GGA-PBEsol run on In₃AsSb₂ in No. 12 finished: DOS near EF (about ±0.4 eV) = 0.375 states/eV per atom
r2SCAN+D4 run on Na5Cl4Br in C2/m, (110) surface, 11.4 Å film finished: VBM depth below vacuum = 6.6 eV
PET-OMat-S (machine-learned potential) run on VW8 in I4/mmm finished: bulk modulus = 283 GPa
rMS-RPBEl run on BaRhIn2 in Cmcm, (001) surface, 12.0 Å film finished: work function Φ = 3.4 eV
r2SCAN+SOC run on CaPt₄Ge₂(0 0 1) surface in No. 136, thickness t = 3.9 Å finished: DOS near EF (about ±0.2 eV) = 0.560 states/eV per atom
GGA-PBEsol run on In3AlAs2Sb2 in P3m1, (11-20) surface, 4.4 Å film finished: specific surface energy = 0.4 J/m^2
SevenNet-l3i5 (machine-learned potential) run on YbCuAl₂ in No. 12, neutral V(Cu) (site 2 of 2), 36 atoms per supercell, pure elements as reference finished: E_form = 0.8 eV
GGA-PBEsol run on inverse trirutile WV₂O₆, Mo(W), site fraction 1/4 finished: DOS near EF (about ±0.4 eV) = 0.568 states/eV per atom, spin polarisation near the Fermi level = 37.89 %, net spin magnetic moment per cell = 11.98 Bohr magnetons, largest local spin magnetic moment μ_spin = 1.205 Bohr magnetons